DFT results

HSE06, as a correction to r²SCAN+rVV10 run on ordered Hg0.5Cd0.25Zn0.25S(110) surface (space group No. 82) finished: ionisation energy by HSE06 at the most stable face = 6.39 eV, electron affinity by HSE06 = 4.89 eV